1. hexagonal Rh3Al5 (space group P-6m2): DFT-r2SCAN 300 K lattice-scattering resistivity in the basal plane 14.76 micro-ohm cm, ρ_c (phonon-limited, 300 K) 9.382 micro-ohm cm, e-ph coupling constant 0.339, electron mean free path at 300 K 10.65 nm
2. hexagonal Sc2TeS (space group P63/mmc), -3.6% (0001) biaxial strain: DFT-PBEsol 300 K lattice-scattering resistivity in the basal plane 16.24 micro-ohm cm, ρ_c (phonon-limited, 300 K) 24.60 micro-ohm cm, e-ph coupling constant 0.109, electron mean free path at 300 K 21.15 nm